Within r2SCAN, BaBi2O4 (space group C2/m) is found to have a highest hole effective mass in any crystal direction of 5.92 mₑ, a vertical energy spacing from the valence band edge to the next band below of 0.15 eV, a closest approach in energy of the next band to the lowest conduction band in the vicinity of the CBM of 0.37 eV, a smallest energy separation to the next band among states near the valence band maximum of 0.03 eV, an average effective mass of the heavier carrier of 2.16 mₑ and a heavier-to-lighter carrier mean effective mass ratio of 1.43.
Within r2SCAN+rVV10, chalcopyrite CdSiAs2 (space group I-42d) is found to have a highest hole effective mass in any crystal direction of 0.45 mₑ, a vertical energy spacing from the valence band edge to the next band below of 0.29 eV, a closest approach in energy of the next band to the lowest conduction band in the vicinity of the CBM of 0.16 eV, a smallest energy separation to the next band among states near the valence band maximum of 0.21 eV, an energy separation between the CBM and the opposite-spin conduction band edge of 0.00 eV and an abs(Ev↑ − Ev↓) of 0.00 eV.
Within r2SCAN+rVV10, NiCr2Se2S2 (space group C2/m) is found to have a highest hole effective mass in any crystal direction of 2.02 mₑ, a vertical energy spacing from the valence band edge to the next band below of 0.41 eV, a closest approach in energy of the next band to the lowest conduction band in the vicinity of the CBM of 0.49 eV and a smallest energy separation to the next band among states near the valence band maximum of 0.22 eV.
LiTlS (space group P4/nmm) was studied in r2SCAN+rVV10, where its highest hole effective mass in any crystal direction equals 1.24 mₑ, its vertical energy spacing from the valence band edge to the next band below equals 0.86 eV, its closest approach in energy of the next band to the lowest conduction band in the vicinity of the CBM equals 0.78 eV, its smallest energy separation to the next band among states near the valence band maximum equals 0.33 eV, its energy separation between the CBM and the opposite-spin conduction band edge equals 0.00 eV and its abs(Ev↑ − Ev↓) equals 0.00 eV.